[r2SCAN+rVV10] Ge2O7W [C2, No. 5]: cell volume per atom = 13.0 Å³ per atom
[r2SCAN] Fe2OsAl [F-43m]: cell volume per atom = 12.9 Å³ per atom